First-principles data

| crystal | symmetry | functional | magnetic moment [μ_B/atom] |
|---|---|---|---|
| NaCuAl2Te4 | I-4, #82 | r²SCAN+rVV10 | 0.00 |
| Cu3PSe3S | Cm | HSE06 | 0.00 |
| Sn17Te7S24Cl20 | P1, #1 | r²SCAN+rVV10 | 0.00 |
| KCuHgSiTe4 | P31, #144 | r2SCAN | 0.00 |
| Li2BaIr | Cmcm, #63 | optB86b-vdW | 0.00 |
| nitronium hexafluoroantimonate | Cmmm, #65 | r²SCAN+rVV10 | 0.00 |
| Na2BiNbO6 | P21/c, #14 | HSE06 | 0.00 |
| V2SiO5 | Fddd | r²SCANh | 0.00 |
| InGeAsSe | R3m, #160 | r²SCAN+rVV10 | 0.00 |
| TlAlTe2 | I4/mcm, #140 | r²SCAN+rVV10 | 0.00 |
| Rb12WO6 | R-3 | r2SCAN | 0.00 |
| GeSbSe3 | R-3 | HSE06+D3 | 0.00 |
| SrSnP2 | I-42d, #122 | HSE06+D3 | 0.00 |
| KIn4SnTe6 | P-3m1, #164 | r²SCAN+rVV10 | 0.00 |
| Mg2ThSiN4 | P3121 | r2SCAN | 0.00 |
| Bi2ZnO4 | P4/ncc | r²SCANh | 0.00 |
| Nb8C7 | Fm-3m, #225 | r2SCAN | 0.00 |
| TaWSi4 | F222 | r²SCANh | 0.00 |
| W2As4Te3Se | Pm, #6 | r²SCAN+rVV10 | 0.00 |
| Ag3TaS4 | P-43m, #215 | r2SCAN | 0.00 |
| Sc2TaC2N | P-3m1 | r2SCAN | 0.00 |
| MgV2F6 | C2/m | r2SCAN | 0.00 |
| LaIr2Sn2 | P4/nmm, #129 | r2SCAN | 0.00 |
| CuAuWTe4 | P-42c, #112 | r2SCAN | 0.00 |